Crystal & Space group & Case & Theory & Remark & Result \\
\hline
AuBi2F12 & P-1 & two-dimensional crystal, 2 monolayers & rVV10 & doubtful: the cells may differ in a second way, such as a distortion that only some of them made, so their differences needn't come from the stated change & mean interlayer spacing ⟨d⟩ 4.407 Å \\
Ru2Co2NiAl5 & - & (11-20) slab, ca. 8 Å thick, in the ordered crystal's own setting, outermost Al sites occupied by Si & DFT-HSE06 & - & mean density of states in a window of roughly ±0.2 eV centred on EF 0.237 states/eV per atom; spin polarization ratio near the Fermi energy 18.57 % \\